Simulation summary

formula, space group, case, method, binding energy from the valence band top [eV]
Pb₃SnTe₄, "Pm-3m, #221", tellurium 3d5/2 core state, HSE06 hybrid DFT, 569.54
SnS₂, "R-3m, #166", sulfur 2p3/2 core state, HSE06 hybrid DFT, 159.71